BeMgSe2 in Cm, no. 8 | r²SCAN | max. polar LO freq.: 521 cm-1
AlCuP2Se6 in R3, no. 146 | r2SCAN and r2SCAN+rVV10 | max. polar LO freq.: 486 cm-1
Ag3Se3Y in R-3, no. 148 | r²SCAN | max. polar LO freq.: 204 cm-1
BaCaAs2O7 in P-1 | r²SCAN | max. polar LO freq.: 941 cm-1
Nd2Si2O7 in P21/c | r²SCAN | max. polar LO freq.: 1050 cm-1
LuO6Y3 in C2, no. 5 | r²SCAN | max. polar LO freq.: 622 cm-1
TiS3 in P21/m | r2SCAN and r2SCAN+rVV10 | max. polar LO freq.: 569 cm-1
Be2F7LiNa2 in P-42_1m, no. 113 | r²SCAN | max. polar LO freq.: 1026 cm-1
ClMn2O4P in Pna2_1, no. 33 | r2SCAN+U and HSE06 | max. polar LO freq.: 1104 cm-1
Ba2CrO6W in I4/mmm, no. 139 | r2SCAN+U and HSE06 | max. polar LO freq.: 735 cm-1
lanthanum(III) molybdate in P-42_1m, no. 113 | r²SCAN | max. polar LO freq.: 987 cm-1
CuF5Ni in P-1, no. 2 | PBEsol+U | max. polar LO freq.: 672 cm-1
NiO6PtY2 in P2_1/c, no. 14 | r2SCAN+U and HSE06 | max. polar LO freq.: 686 cm-1
BLa3N2O3 in Pnma, no. 62 | r²SCAN | max. polar LO freq.: 1191 cm-1
MgGe(PO4)2 in C2/m | r²SCAN | max. polar LO freq.: 1286 cm-1
BrCsF in I4/mmm, no. 139 | r2SCAN and r2SCAN+rVV10 | max. polar LO freq.: 287 cm-1
orthorhombic BaSi2 in Pnma | r²SCAN | max. polar LO freq.: 506 cm-1
CHKN4O in P21/c | r2SCAN and r2SCAN+rVV10 | max. polar LO freq.: 2928 cm-1
InAlF6 in R-3 | r²SCAN | max. polar LO freq.: 725 cm-1
CFLaN2 in P2_1/m, no. 11 | r²SCAN | max. polar LO freq.: 2182 cm-1
AgAsF7 in Pnma, no. 62 | r2SCAN and HSE06 (remark: has imaginary modes) | max. polar LO freq.: 755 cm-1
As2BaSrZn in Cmc2_1, no. 36 | r2SCAN and r2SCAN+rVV10 | max. polar LO freq.: 209 cm-1
Li2Sn(OH)6·2H2O in P21/c | r2SCAN and r2SCAN+rVV10 | max. polar LO freq.: 3545 cm-1
CrInMo2O8 in P-3m1, no. 164 | r2SCAN+U and HSE06 (remark: has imaginary modes) | max. polar LO freq.: 970 cm-1
Mn4O8Sn in C2/m, no. 12 | r2SCAN+U and HSE06 | max. polar LO freq.: 745 cm-1
Mo2N7Sr5 in P-1, no. 2 | r²SCAN | max. polar LO freq.: 870 cm-1
GeNiO6Te in P-31c, no. 163 | r2SCAN+U and HSE06 | max. polar LO freq.: 757 cm-1
iridium(III) sulfide in R-3c, no. 167 | r²SCAN | max. polar LO freq.: 404 cm-1
ErFO3Se in P2_1/c, no. 14 | r²SCAN | max. polar LO freq.: 875 cm-1
CuGaSSe in Cc, no. 9 | r²SCAN | max. polar LO freq.: 367 cm-1
strontium magnesium pyrophosphate in P2_1/c, no. 14 | r²SCAN | max. polar LO freq.: 1213 cm-1
O6SeY2 in I4_1/acd, no. 142 | r²SCAN | max. polar LO freq.: 923 cm-1